First-principles data

compound; space group; experiment; functional; ΔH_f [eV atom⁻¹]
orthorhombic Cr2O3; No. 71; Cr2O3 (R-3c): formation enthalpy = -1130 kJ/mol (298 K); r²SCAN+U; -2.31